Formula & Symmetry & Case & Theory & Remark & Result \\
\hline
Mg3CdCu6Si2 & P3m1, trigonal & - & MACE-MPA-0 (machine-learned potential) & - & shear modulus (Hill average) 50.15 GPa; Young's modulus (Hill average) 127.9 GPa; highest zone-centre vibration of the computed cell 352.3 cm⁻¹; energy of mixing from Mg2Cu3Si and Cd2Cu3Si in the P63/mmc structure -8.615 meV/atom; Poisson's ratio (Hill average) 0.276; longitudinal speed of sound in a polycrystal 5.238 km/s \\
Ta3WAl12 & Immm, orthorhombic & - & DFT-PBEsol & - & formation energy -0.27 eV per atom \\
La2Si2O7 & P1 & S substituting for O (site 1 of 14), 1 in 28 & SevenNet-l3i5+D3(BJ) (machine-learned potential) & - & substitution energy 3.25 eV \\
W2MoVO8 & Cmmm, orthorhombic & - & DFT-r2SCAN & doubtful & magnetic moment 0.42 μB per atom \\
RbAlO2 & I-42d & (110) surface, 11.9 Å film & HSE12s & - & calculated smallest direct gap 4.566 eV \\
ZrRh2Cu & Fm-3m, cubic & Co_Cu center, on 1 of 8 sublattice sites & SevenNet-0 (machine-learned potential) & - & substitution energy 0.66 eV \\
HfMoN2 & Pnma & (100) surface, 8.1 Å film & DFT-r2SCAN & doubtful: the cell's symmetry or starting geometry may have kept it from a lower structure & surface energy 3.23 J/m² \\
RbCaH6N3 & C2/c, monoclinic & neutral v_N center (4-fold site), 44-atom host supercell & DFT (LDA) & doubtful & net spin moment of the cell 0.002 μB; largest spin moment on one atom 0.000 μB \\